Computed values

We ran PET-OMat-S (machine-learned potential) on Ge<sub>2</sub>MgRh<sub>2</sub>Sr [P-3m1] and found that its c<sub>44</sub> is 37.87 GPa, its Poisson's ratio (Voigt–Reuss–Hill average) is 0.257, its polycrystalline P-wave velocity is 4.519 km/s, its isotropic aggregate V<sub>S</sub> is 2.583 km/s and its Θ<sub>D</sub> (elastic) is 315.9 K.